Simulation summary

Calculations on the Co4 Ge4 Sc1 Sn2(100) surface (I$\bar{4}$2m, tetragonal) (d$_{slab}$ = 9.7 Å) with HSEsol yield an E$_{vac}$ − E$_{F}$ of 4.66 eV.

With DFT-LDA, we obtain for the Ge4 Pd3(11$\bar{2}$0) surface (R$\bar{3}$m, rhombohedral) (d$_{slab}$ = 7.9 Å) an E$_{vac}$ − E$_{F}$ of 4.75 eV.

With HSE, we obtain for a thin film exposing the (10$\bar{1}$0) face of Cu2 Mg1 Pd3 (~7 Å thick ({211} of the parent cubic lattice), outermost Cu replaced by Ag) (remark: doubtful) an E$_{vac}$ − E$_{F}$ of 4.42 eV.

With HSE, we obtain for the P1 Pd4(110) surface (I4$_{1}$/a, tetragonal) (d$_{slab}$ = 3.6 Å) an E$_{vac}$ − E$_{F}$ of 4.79 eV.